r2SCAN run on Sr2CaMoO6 [P21/c], at 300 K finished: lattice thermal conductivity within one 100 nm grain (a) = 1.7 W/(m K), lattice thermal conductivity within one 100 nm grain (b) = 1.7 W/(m K), lattice thermal conductivity within one 100 nm grain (c) = 2.0 W/(m K)
r2SCAN run on La2ScRhO6 [P2_1/c] finished: mean on site force constant (La) = 171 N/m, mean on site force constant (Sc) = 277 N/m, mean on site force constant (Rh) = 476 N/m, mean on site force constant (O) = 173 N/m
HSE06+SOC run on ScTaO4 [P2_1/c], hole transport finished: highest power factor over relaxation time (300 K) = 6.3 ×10¹⁰ W/(m K² s), highest power factor over relaxation time (600 K) = 18 ×10¹⁰ W/(m K² s), highest power factor over relaxation time (900 K) = 32 ×10¹⁰ W/(m K² s)
r2SCAN run on Ca4AsNSe [I4mm] finished: static permittivity = 22.7
r2SCAN run on Tb3ONSe2 [C2/m] finished: energy of formation = -2.59 eV per atom
HSE06 run on PrPdP [P6_3/mmc] finished: undoped Seebeck coefficient (a, 300 K) = -7 μV/K, undoped Seebeck coefficient (a, 600 K) = -11 μV/K, undoped Seebeck coefficient (a, 900 K) = -11 μV/K, undoped Seebeck coefficient (c, 300 K) = -16 μV/K, undoped Seebeck coefficient (c, 600 K) = -43 μV/K, undoped Seebeck coefficient (c, 900 K) = -71 μV/K
r²SCAN+U run on LaFeTeO6 [P-31c] finished: energy of formation = -2.20 eV per atom
r²SCAN+SOC run on ThGeO4 [I41/amd], holes finished: Seebeck coefficient at 900 K (doping 1e+18 per cm³) = 821 μV/K, Seebeck coefficient at 900 K (doping 1e+19 per cm³) = 623 μV/K, Seebeck coefficient at 900 K (doping 1e+20 per cm³) = 424 μV/K, Seebeck coefficient at 900 K (doping 1e+21 per cm³) = 224 μV/K